The (100) surface of BaCdAsF (P4/nmm) (6.6 Å film) was studied in r²SCAN, where its ionization potential equals 3.61 eV.
the ZrSiS (100) surface (P4/nmm) (16.0-Å-thick slab) was studied in r²SCAN, where its surface energy equals 1.71 J/m².